compound, space group, case, experiment, method, result
Ni2In2O5, "C2/c, #15", -, -, r2SCAN+U, calculated min. direct gap 1.66 eV
Ti2GeO3, "Pmc21, #26", -, -, r2SCAN+U, maximum local magnetic moment 0.65 μB; saturation magnetisation μ_0M_s 0.00 T
MgSiO3, Pbcn, -, "formation enthalpy -3087.9 kJ/mol for Mg2Si2O6 (protoenstatite, 298 K)", SCAN, formation energy from the elements -3.10 eV/atom
Nb5Co3, Im-3m, "double counting: fixed, bands: pbesol, kelvin: 600", -, PBEsol+DMFT at 600 K with a fixed double counting, "percentage of magnetic-ion-derived states at the poorer edge of the DMFT gap E_g, reported as 0 if E_g is zero or set by a wide band 0.00 %"
W2CuSn, "P4/nmm, #129", -, -, r²SCAN, formation energy from the elements 0.28 eV/atom
Co3O2(TeO3), "P-1, #2", -, -, r2SCAN+U+rVV10, V/N 12.4 Å³ per atom
V5O6(021) slab, "C2/m, #12", -, -, r²SCAN, surface energy 1.66 J/m^2
Cr4Se3S3, "Cmc21, #36", -, -, r2SCAN+rVV10, formation energy from the elements -0.92 eV/atom